DFT results

Calculations on C17H19IN2O (P-1) with r2SCAN+rVV10 yield an E_above_hull of 206 meV/atom, an atomization energy per atom of 4.80 eV per atom, a density of 1.73 g/cm^3 and a SOC-corrected formation energy of -0.067 eV per atom.
Calculations on Ti2V2Al3 (Cmmm) with r2SCAN yield an imaginary part of the interband dielectric function at 0.5 eV of 57, an imaginary part of the interband dielectric function at 0.75 eV of 44, an imaginary part of the interband dielectric function at 1 eV of 39, an imaginary part of the interband dielectric function at 1.25 eV of 31, an imaginary part of the interband dielectric function at 1.5 eV of 28 and an imaginary part of the interband dielectric function at 2 eV of 24.
Calculations on Hf8Zn2C3N3 (P-3m1) with r2SCAN yield a worst-axis resistivity scaling figure of merit ρ0 × λ of 155 ×10⁻¹⁶ Ω m².
Calculations on Y6CS2 (C2/m) with r2SCAN+rVV10 yield a number of 4d electrons per yttrium atom in filled states of 2.0, a DOS-weighted average of E − EF over occupied Y 4d states of -1.97 eV, a number of 2p electrons per carbon atom in filled states of 3.3, a DOS-weighted average of E − EF over occupied C 2p states of -2.16 eV, a number of 3p electrons per sulfur atom in filled states of 4.6 and a DOS-weighted average of E − EF over occupied S 3p states of -5.22 eV.
With r2SCAN, we obtain for Pd14PtZn (P4/mmm) a worst-axis resistivity scaling figure of merit ρ0 × λ of 9.68 ×10⁻¹⁶ Ω m² and a transport spin polarization Pt of 0.0 %.
Calculations on NiCu2Zn (I-4m2) with r2SCAN yield a Bader partial charge averaged over Ni sites of -0.16 e, a Bader partial charge averaged over Cu sites of -0.05 e and a Bader partial charge averaged over Zn sites of 0.26 e.
Calculations on La4PTe3 (Cmmm) with r2SCAN+rVV10 yield an absorption cross section per unit volume of a small sphere in water from 400 to 700 nm of 10 μm²/μm³ and an absorption cross section per unit volume of a small sphere in water from 700 to 1350 nm of 21 μm²/μm³.
With r2SCAN, we obtain for MgRh3Ir2 (C2/m) a mean imaginary part of the interband dielectric function from 800 to 2500 nm of 89.
Calculations on CaAg11Al (C2/m) with r2SCAN yield a perceptual lightness L* of 93, a CIELAB a* of 0.00, a CIELAB b* of 4 and a CIELAB chroma C* of 4.
Calculations on YPdTl (P-62m) with r2SCAN yield an unscreened Drude plasma frequency ħω_p of 3.62 eV, a smallest principal Drude plasma energy ħω_p of 2.74 eV, an energy of the lowest plasmon mode of 11.30 eV, an absorptance averaged over the solar spectrum in the opaque limit of 44 %, a light transmittance τv of a 10 nm layer of 24 % and a hyperbolic spectral bandwidth Δ(ħω) of 0.00 eV.
Calculations on Sr2Au3Al (Pmm2) with r2SCAN yield an intraband plasma frequency of 4.57 eV, an rms band velocity at the Fermi level of 5.92 ×10⁵ m/s, a ρλ of 15.8 ×10⁻¹⁶ Ω m², a min. plasma freq. of 3.73 eV, a maximum plasma frequency of 5.03 eV and a ρ × λ (best axis) of 13.5 ×10⁻¹⁶ Ω m².
With r2SCAN+rVV10, we obtain for ordered TlIn0.5Al0.5Se2 (C2) an average volume per atom of 29 Å^3/atom.